DFT results

* Sc₂S₃, substitutional Bi on the S site (Bi_S) (3-fold site) in a sheet, 1 in every 21 substituted: TPSS (remark: doubtful: it includes the strain energy of another functional's geometry) substitution energy 3.8 eV
* TaCoSi (Pnma), Ge substituting for Si, 1 in 8: HSE06 hybrid DFT substitution energy 0.9 eV
* monoclinic Sc₅GeS₅ (010) (C2/m), d_slab = 7.8 Å: HISS (remark: doubtful: it includes the strain energy of another functional's geometry) surface energy 0.6 J/m2
* HgZn2SeTe2 (P1), neutral Te vacancy (site 1 of 4), 24-atom cell, from the pure elements: vdW-DF3-opt1 (remark: doubtful: it includes the strain energy of another functional's geometry) formation energy 1.6 eV
* scheelite-type ScVO4 (I41/a), La substituting for V, 1 in 8: r2SCAN meta-GGA lattice constant a 4.946 Å, lattice constant c 10.70 Å, mean distance from the doped site to its 4 nearest neighbours 2.260 Å, change in volume per atom 4.667 %
* orthorhombic SrRh₂B₂ (Fddd), substitutional Ba on the Sr site (Ba_Sr), 1 in every 8 substituted: r²SCAN+SOC density of states within about 0.4 eV of the Fermi level 0.229 states/eV per atom
* trigonal NiCu₂Zn₃ (101̄0) (P3̄m1), d_slab = 7.1 Å: r²SCAN+rVV10 surface energy 1.8 J/m2
* monoclinic In₅NP₄ (Cm), neutral interstitial In (Inᵢ), pure-element reservoirs, 30-atom supercell: r2SCAN meta-GGA (remark: doubtful: a reported test of magnetic order or of stability may not show what is said of it) formation energy 0.7 eV
* tetragonal MgNiSi (P4/nmm), neutral Si antisite on the Mg site (Si_Mg), simulation box of 48 atoms: DFT-LDA density of states within about 0.4 eV of the Fermi level 0.484 states/eV per atom
* orthorhombic InGa₅P₂As₄ (Pmm2), neutral Ga monovacancy (V_Ga) (site 4 of 5), pure-element reservoirs, 24-atom supercell: MACE-MPA-0 (machine-learned potential) formation energy 2.5 eV
* hexagonal ZrNiGe (112̄0) (P6₃mc), d_slab = 6.1 Å: HSE06 hybrid DFT work function 4.4 eV
* KGeF2Cl (P21/m): SevenNet-l3i5 (machine-learned potential) shear modulus (Hill average) 5.24 GPa, Young's modulus (Hill average) 13.47 GPa, Poisson's ratio (Hill average) 0.286, longitudinal speed of sound in a polycrystal 2.557 km/s, transverse speed of sound in a polycrystal 1.400 km/s, elastic Debye temperature 163.4 K
* Li8Rh4AlGa3 (P-43m), Hg substituting for Ga, 1 in 6: r2SCAN meta-GGA density of states within about 0.4 eV of the Fermi level 0.312 states/eV per atom
* tetragonal HfPtPd₂ (100) (I4/mmm), d_slab = 5.9 Å: BEEF-vdW density of states within about 0.2 eV of the Fermi level 0.521 states/eV per atom
* orthorhombic LiScTi₂O₆ (Pmc2₁), neutral O monovacancy (V_O) (next to 1 Li and 2 Ti), simulation box of 40 atoms: DD-r²SCANH calculated widest gap near the Fermi level 3.567 eV, calculated gap between filled and empty levels 1.820 eV
* BiSbSeTe2, P substituting for Sb in a sheet, 1 in 7: HSE12s calculated widest gap near the Fermi level 1.099 eV, calculated gap between filled and empty levels 1.099 eV
* monoclinic Pb₃Zn₂S₂Te₃ (Cm): DFT (PBEsol) bulk modulus 25 GPa
* monoclinic SnSi₂ (P2/m), substitutional N on the Si site (N_Si) (site 2 of 4), 1 in every 16 substituted: PET-OMat-S (machine-learned potential) substitution energy 0.8 eV
* monoclinic Mn₂FeCo₅Ni₁₂ (Pm): HSE06 hybrid DFT (remark: doubtful: the run may have ended in a false, metastable or unconverged electronic or spin state) magnetic moment 1.5 μB/atom
* V₂CSn MAX phase (112̄0), d_slab = 4.6 Å: r²SCAN+D3(BJ)-ATM+SOC density of states within about 0.2 eV of the Fermi level 0.815 states/eV per atom
* Mg2Cd2SeTe3 (Pmm2), I substituting for Te (site 1 of 2), 1 in 12: r2SCAN meta-GGA calculated widest gap near the Fermi level 1.670 eV, calculated gap between filled and empty levels 0.000 eV
* tetragonal Nb₂Pd₉Sb (P4/mmm): DFT-LDA density of states within about 0.4 eV of the Fermi level 0.730 states/eV per atom
* MgPd7Te2 (I4/mmm), neutral Pd interstitial, 30-atom cell: r2SCAN meta-GGA density of states within about 0.4 eV of the Fermi level 0.454 states/eV per atom
* orthorhombic In₂CrTeO₈ (010) (Cmmm), d_slab = 6.9 Å: PBEsol+DMFT calculated band gap 0.0 eV
* TiMo2Ga2 (P4/mbm): MACE-MPA-0 (machine-learned potential) shear modulus (Hill average) 82.87 GPa, Young's modulus (Hill average) 217.8 GPa, elastic constant C11 266.7 GPa, elastic constant C12 144.4 GPa, elastic constant C13 161.5 GPa, elastic constant C33 294.6 GPa
* monoclinic La₂Rh₂Zn (001) (C2/c), d_slab = 11.5 Å: HSE06 hybrid DFT work function 3.3 eV
* tetragonal RbKSc₂As₂O (100) (I4mm), d_slab = 4.3 Å: r²SCAN+D3(BJ)-ATM electron affinity 1.3 eV
* hexagonal Zr₄AsN₂S (112̄0) (P6̄m2), d_slab = 8.4 Å: r2SCAN meta-GGA density of states within about 0.2 eV of the Fermi level 0.468 states/eV per atom
* Sc5SiTe4 (I4/m): DFT (PBEsol) bulk modulus 70 GPa
* Ti2Se3 (P21/m): HISS (remark: doubtful: the average over energy may be far from the value at the Fermi level itself, and can even change the other way) density of states within about 0.4 eV of the Fermi level 0.117 states/eV per atom
* tetragonal FePd₆Al (P4/mmm), neutral Fe monovacancy (V_Fe), pure-element reservoirs, 32-atom supercell: r2SCAN meta-GGA formation energy 1.8 eV
* trigonal Co₃Si₂Ge (P3̄m1): r2SCAN meta-GGA magnetic moment 0.5 μB/atom